Calculations on an added carbon atom in amorphous W64B20N16 (mean over cells) with r2SCAN on a learned potential's geometries (remark: a learned potential made the glass; too high, as those sites weren't relaxed in DFT) yield a median energy of its other sites above the most stable of 2.35 eV.